elementary step CH₃OH* → CH₃O* + H* on EtCp-covered Rh(211) (1.7 EtCp nm⁻²), periodic surface cell of 1.78 square nanometres | rev-vdW-DF2 (remark: this method missed its lab check on clean surfaces' barriers) | reaction barrier measured from the adsorbed reactant 0.57 eV | activation energy of the reverse reaction from the separately adsorbed products 1.08 eV
reaction Si3H8* → SiH3SiH2* + SiH3* on Si-terminated MnP-type RhSi(011) (axes b < a < c) precovered with 10.1 F per nm², periodic surface cell of 1.58 square nanometres | RPBE//rev-vdW-DF2 (remark: the surface itself rearranges; the layer rearranges into a lower form than its reference; the layer has a lower arrangement that the search missed; counts from the reactant's rearranged layer; the top may be too high, as its layer is in a higher form than the reactant's; may include a further rebuilding of the surface; only an estimate, as no saddle converged; the reactant is unbound in this method, so this means little) | reaction barrier measured from the adsorbed reactant 1.67 eV
zirconium on the boron site in freestanding monolayer h-BN | r2SCAN+rVV10 (remark: depends on the cell's size; a lower bound, as the guest's own compounds aren't counted; not checked against measurements) | formation energy E_f of the neutral defect in the B-rich limit, relative to hcp Zr 4.08 eV | formation energy E_f of the neutral defect in the N-rich limit, relative to hcp Zr 1.39 eV
PbZrO₃ in Pbam, #55, Cr atom occupying a Pb lattice site, 4-fold oxygen-coordinated 4g site, mean bond distance 2.50 Å | r²SCAN | m_loc(Cr), q = +1, PAW-sphere projection 2.63 μB | m_loc(Cr), q = 0, PAW-sphere projection 3.21 μB | m_loc(Cr), q = -2, PAW-sphere projection 3.12 μB